Calculations on the reaction O-H* + Ru(tmm)(CO)3 → O-Ru(CO)3(tmm·H)* (Ru(tmm)(CO)3 = tricarbonyl(trimethylenemethane)ruthenium) on α-cristobalite SiO2(101) with 4.9 single silanols per nm² (1.63 nm² cell, gas at 10 Pa) with transition-state theory on ωB97M-V//r2SCAN+rVV10 (remark: r2SCAN+rVV10 missed its lab check on sticking probabilities; the saddle may be that of another motion) yield an E$_a$(from adsorbed state, 250 °C) in the Arrhenius rate law of 1.27 eV, a log10[k(250 °C)/s⁻¹] for the adsorbed precursor state reacting of -0.7, a log10 of the reverse rate constant in s⁻¹ at 250 °C of -0.9 and a lg(r$_f$ / s⁻¹) per site, reverse reaction excluded, T = 250 °C of -8.6.
Calculations on the reaction O-H* + LaCp3 → O-La(C5H5)2* + CpH (LaCp3 = tris(cyclopentadienyl)lanthanum) at a full inhibitor layer of butanethiol (bound by BuSH + OH* → C4H9S* + H2O; 3.3 per nm²) on a-HfO$_2$ (6.7 OH/nm²) (1.19 nm² surface unit cell, gas-phase pressure of 10 Pa) with transition-state theory on HSE06-D3(BJ)//r2SCAN+rVV10 (remark: not checked against measurements; one patch of a glass that a learned potential made; the inhibitors move aside, over an unknown barrier; with estimated vibrations) yield an E$_a$(from adsorbed state, 250 °C) in the Arrhenius rate law of 1.90 eV, a log10[k(250 °C)/s⁻¹] for the adsorbed precursor state reacting of -5.2, a log10 of the reverse rate constant in s⁻¹ at 250 °C of 9.0 and a decadic logarithm of the reaction probability per incident molecule at 250 °C of -12.7.
With transition-state theory on r2SCAN+rVV10, we obtain for the reaction Ru(EtCp)(NC4H4) → C11H12NRu* + H* (by C-H scission; Ru(EtCp)(NC4H4) = (ethylcyclopentadienyl)(pyrrolyl)ruthenium) at a full inhibitor layer of butanethiol (bound by BuSH → C4H9S* + ½ H2; 6.1 per nm²), less one molecule per cell, on clean (111) facet of Cu (1.48 nm² surface unit cell, gas-phase pressure of 10 Pa) (remark: not checked against measurements; with estimated vibrations) an E$_a$(from adsorbed state, 250 °C) in the Arrhenius rate law of 2.66 eV, a log10 A (s⁻¹), reaction from the adsorbed state, 250 °C of 13.6, a log10[k(250 °C)/s⁻¹] for the adsorbed precursor state reacting of -12.0, a log10 of the reverse rate constant in s⁻¹ at 250 °C of 7.1 and a decadic logarithm of the reaction probability per incident molecule at 250 °C of -25.0.
Calculations on the reaction Ru(tmm)(CO)3 → C7H5O3Ru* + H* (by C-H scission; Ru(tmm)(CO)3 = tricarbonyl(trimethylenemethane)ruthenium) at a full inhibitor layer of aniline (bound by aniline → C6H6N* + ½ H2; 2.7 per nm²), less one molecule per cell, on clean (110) facet of W (1.48 nm² surface unit cell, gas-phase pressure of 10 Pa) with transition-state theory on r2SCAN+rVV10 (remark: not checked against measurements; with estimated vibrations) yield an E$_a$(from adsorbed state, 250 °C) in the Arrhenius rate law of 0.53 eV, a log10 A (s⁻¹), reaction from the adsorbed state, 250 °C of 13.1, a log10[k(250 °C)/s⁻¹] for the adsorbed precursor state reacting of 8.0, a log10 of the reverse rate constant in s⁻¹ at 250 °C of 5.2 and a decadic logarithm of the reaction probability per incident molecule at 250 °C of 0.0.
Calculations on the reaction [C2H5S]* + Ru(tmm)(CO)3 → [C2H5S]Ru(tmm)(CO)2* + CO (Ru(tmm)(CO)3 = tricarbonyl(trimethylenemethane)ruthenium) at a full inhibitor layer of diethyl disulfide (bound by Et2S2 → 2 C2H5S*; 2.8 per nm²) on clean TiN(100) (1.78 nm² surface unit cell, gas-phase pressure of 10 Pa) with transition-state theory on optB88-vdW//r2SCAN+rVV10 (remark: not checked against measurements; a higher saddle may lie on the way; from a constrained structure, not a true saddle; its electronic state is in doubt; with estimated vibrations) yield an E$_a$(from adsorbed state, 250 °C) in the Arrhenius rate law of 2.50 eV and a log10[k(250 °C)/s⁻¹] for the adsorbed precursor state reacting of -12.8.
Calculations on the reaction Si-H* + MoCl5 → Si-Cl* + MoHCl4 on β-Si$_3$N$_4$(0001) with a mixed termination of Si-H at 6.0 nm⁻² and NH at 6.0 nm⁻² (1.50 nm² surface unit cell, gas-phase pressure of 10 Pa) with transition-state theory on rev-vdW-DF2//r2SCAN+rVV10 (remark: this method missed its lab check on sticking probabilities; includes a rearrangement of the surface; the adsorbed molecule has a nearly broken bond; with estimated vibrations) yield an E$_a$(from adsorbed state, 250 °C) in the Arrhenius rate law of 0.71 eV and a log10[k(250 °C)/s⁻¹] for the adsorbed precursor state reacting of 5.3.
Calculations on the reaction [C4H9O3P]H* + HfCl4 → [C4H9O3P]HfCl3* + HCl at a full inhibitor layer of butylphosphonic acid (bound by BuPO3H2 + OH* → PC4H10O3* + H2O; 1.4 per nm²) on amorphous WO$_3$ with an OH density of 4.1 nm⁻², as a model of native W oxide (1.46 nm² surface unit cell, gas-phase pressure of 10 Pa) with transition-state theory on ωB97M-V//r2SCAN+rVV10 (remark: not checked against measurements; an unconfirmed saddle; one patch of a glass that a learned potential made; with estimated vibrations) yield an E$_a$(from adsorbed state, 250 °C) in the Arrhenius rate law of 0.51 eV, a log10[k(250 °C)/s⁻¹] for the adsorbed precursor state reacting of 8.1 and a decadic logarithm of the reaction probability per incident molecule at 250 °C of 0.0.
Calculations on the reaction RuCp2 → C10H9Ru* + H* (by C-H scission; RuCp2 = bis(cyclopentadienyl)ruthenium) at a full inhibitor layer of ethanol (bound by EtOH → C2H5O* + ½ H2; 5.7 per nm²) on bare Ru(0001) (1.57 nm² cell, gas at 10 Pa) with transition-state theory on rev-vdW-DF2//r2SCAN+rVV10 (remark: not checked against measurements; an unconfirmed saddle; the inhibitors move aside, over an unknown barrier; with estimated vibrations) yield an E$_a$(from adsorbed state, 250 °C) in the Arrhenius rate law of 1.15 eV and a log10[k(250 °C)/s⁻¹] for the adsorbed precursor state reacting of 1.0.
Calculations on the reaction [C2H5O]* + HfCl4 → Cl* + [C2H5O]HfCl3 at a full inhibitor layer of ethanol (bound by EtOH → C2H5O* + ½ H2; 7.8 per nm²), less one molecule per cell, on bare cubic TaN(100), distorted (1.54 nm² cell, gas at 10 Pa) with transition-state theory on rev-vdW-DF2//r2SCAN+rVV10 (remark: not checked against measurements; a higher saddle may lie on the way; an unconfirmed saddle; its electronic state is in doubt; the ideal slab's distortion is peculiar to this cell; with estimated vibrations) yield an E$_a$(from adsorbed state, 250 °C) in the Arrhenius rate law of 2.62 eV, a log10[k(250 °C)/s⁻¹] for the adsorbed precursor state reacting of -13.6 and a decadic logarithm of the reaction probability per incident molecule at 250 °C of -28.0.
Calculations on the reaction Ru(tmm)(CO)3 → Ru(tmm)(CO)2* + CO (Ru(tmm)(CO)3 = tricarbonyl(trimethylenemethane)ruthenium) on Si(100)-(2×1), with one Cl on each dimer atom (1.18 nm² cell, gas at 10 Pa) with transition-state theory on rev-vdW-DF2//r2SCAN+rVV10 (remark: this method missed its lab check on sticking probabilities) yield an E$_a$(from adsorbed state, 250 °C) in the Arrhenius rate law of 1.83 eV, a log10[k(250 °C)/s⁻¹] for the adsorbed precursor state reacting of -3.7, a log10 of the reverse rate constant in s⁻¹ at 250 °C of 8.2 and a decadic logarithm of the reaction probability per incident molecule at 250 °C of -18.5.